Q: What does PBEsol on r2SCAN geometries give for a primary knock-on nitrogen atom in AlN [P6<sub>3</sub>mc] (wurtzite, PKA bonded to 4 Al, 192-atom supercell at 0 K, recoil direction [-0.37 1 -0.63 0.32], 20° from the direction to a bonded neighbor, impact parameter 0.7 Å with the Al atom 1.8 Å ahead, single trajectory at a PKA energy of 39.1 eV) (remark: not checked against measurements)?
A: The E<sub>stored</sub> (relaxed defect configuration) is 8.65 eV.

Q: What does PBEsol on r2SCAN geometries give for a primary knock-on magnesium atom in MgO [Fm-3m] (single 81 eV recoil along [-1 -0.15 0.14] in a 184-atom cell at 0 K, 6-fold O coordination, launched 12° from the vector to a bonded neighbour, initial line of flight passing 0.4 Å from the O atom 2.0 Å ahead) (remark: not checked against measurements)?
A: The E<sub>stored</sub> (relaxed defect configuration) is 9.26 eV.

Task: estimate the PBEsol on r2SCAN geometries result for a primary knock-on carbon atom in SiC [F-43m] (one simulation of a primary knock-on atom with 4 bonds to silicon, 0 K cell of 184 atoms, launched with 20.6 eV roughly 3° off [111] and 68° from head-on toward a bonded neighbor, launch line passing 1.6 Å from the silicon atom 3.2 Å ahead) (remark: not checked against measurements).
Answer: E<sub>stored</sub> (relaxed defect configuration) 5.80 eV

Q: What does RPBE on r2SCAN geometries give for a primary knock-on aluminum atom in Al<sub>2</sub>O<sub>3</sub> (α-Al2O3 structure type, 6 coordinating O atoms, supercell of 190 atoms at 0 K, launched along [1 -0.1 -0.9 0.02] with 88.7 eV of kinetic energy, 42° from the vector to a coordinating atom, Al atom 2.8 Å ahead lying 0.5 Å off the recoil line, individual trajectory) (remark: not checked against measurements)?
A: The E<sub>stored</sub> (relaxed defect configuration) is 7.52 eV.

Q: What does r2SCAN molecular dynamics give for a primary knock-on silicon atom in SiGe [F-43m] (PKA bonded to 4 Ge, 144-atom supercell, 0 K, recoil along [1 1 0.17], 28° from the direction to a bonded neighbor, impact parameter 0.5 Å relative to the Si atom 3.9 Å ahead) (remark: not checked against measurements)?
A: The excess energy of the relaxed damaged cell over the undamaged cell following a recoil of 22.6 eV is 2.96 eV, the excess energy of the relaxed damaged cell over the undamaged cell following a recoil of 24.8 eV is 2.87 eV, the excess energy of the relaxed damaged cell over the undamaged cell following a recoil of 35.7 eV is 2.97 eV and the excess energy of the relaxed damaged cell over the undamaged cell following a recoil of 42.8 eV is 7.15 eV.

Q: What does DFT (r2SCAN) give for a primary knock-on sulfur atom in WS<sub>2</sub> (2H polytype, bonded to 3 W, 150-atom cell at 0 K, at r2SCAN+rVV10's lattice, kicked about 3° off the line of one of its bonds, away from that neighbour, 98° from pointing at a bonded neighbour, 133° from the c axis, on a line that passes 0.3 Å from the S atom 4.8 Å ahead, one trajectory after a recoil of 9.95 eV) (remark: not checked against measurements)?
A: The E<sub>stored</sub> (relaxed defect configuration) is 6.53 eV.

Q: What does PBEsol on r2SCAN geometries give for a primary knock-on nitrogen atom in Si<sub>3</sub>N<sub>4</sub> (beta-Si<sub>3</sub>N<sub>4</sub> lattice, 182 atoms, 0 K, site with 3 Si nearest neighbours and on no triad axis, [-0.17 0.03 0.14 1] knock-on at 56° to an outgoing bond vector, extrapolating to pass 1.4 Å from a Si site after 1.0 Å, single run at recoil energy 20.6 eV) (remark: not checked against measurements)?
A: The E<sub>stored</sub> (relaxed defect configuration) is 9.12 eV.

Task: estimate the RPBE on r2SCAN geometries result for a primary knock-on oxygen atom in HfO<sub>2</sub> (monoclinic baddeleyite structure, axes a < b < c, β = 99°, bonded to 4 Hf, 192-atom cell at 0 K, kicked along [1 0.07 0.37], 61° from pointing at a bonded neighbour, on a line that passes 0.9 Å from the O atom 2.8 Å ahead, one trajectory after a recoil of 27.1 eV) (remark: not checked against measurements).
Answer: E<sub>stored</sub> (relaxed defect configuration) 4.96 eV

Q: What does PBEsol on r2SCAN geometries give for a recoiling O atom in Si2N2O (sinoite structure, axes c < b < a, bonded to 2 Si, 200-atom cell at 0 K, kicked along [0.31 -1 -0.4], 80° from pointing at a bonded neighbour, on a line that passes 0.8 Å from the N atom 4.1 Å ahead, one trajectory after a recoil of 13.1 eV) (remark: not checked against measurements)?
A: The E<sub>stored</sub> (relaxed defect configuration) is 6.77 eV.

Task: estimate the HSE06 on r2SCAN geometries result for a primary knock-on germanium atom in Ge [Fd-3m] (single 17.2 eV recoil along [-1 -0.52 -0.09] in a 144-atom cell at 0 K, 4-fold Ge coordination, launched 43° from the vector to a bonded neighbour, initial line of flight passing 1.2 Å from the Ge atom 3.8 Å ahead) (remark: not checked against measurements).
Answer: E<sub>stored</sub> (relaxed defect configuration) 6.32 eV

Q: What does PBEsol on r2SCAN geometries give for a primary knock-on carbon atom in C [Fd-3m] (one simulation of a primary knock-on atom with 4 bonds to carbon, 0 K cell of 184 atoms, launched with 35.7 eV roughly 3° off [111] and 3° from head-on toward a bonded neighbor, launch line passing 0.1 Å from the carbon atom 1.5 Å ahead) (remark: not checked against measurements; run without spin, though a magnetic state lies lower)?
A: The E<sub>stored</sub> (relaxed defect configuration) is 15.93 eV.

Q: What does RPBE on r2SCAN geometries give for a primary knock-on oxygen atom in SiO<sub>2</sub> (α-quartz type, PKA coordinated by 2 Si, 180-atom supercell, 0 K, recoil direction [0.45 0.55 -1 -0.62], 48° from the direction to a bonded neighbor, impact parameter 0.6 Å with the O atom 4.5 Å ahead, PKA energy 22.6 eV, single trajectory) (remark: not checked against measurements)?
A: The E<sub>stored</sub> (relaxed defect configuration) is 7.34 eV.

Q: What does RPBE on r2SCAN geometries give for a primary knock-on arsenic atom in GaAs [F-43m] (single 17.2 eV recoil along [0.32 -0.48 1] in a 144-atom cell at 0 K, 4-fold Ga coordination, launched 26° from the vector to a bonded neighbour, initial line of flight passing 1.1 Å from the Ga atom 2.2 Å ahead) (remark: not checked against measurements)?
A: The E<sub>stored</sub> (relaxed defect configuration) is 4.44 eV.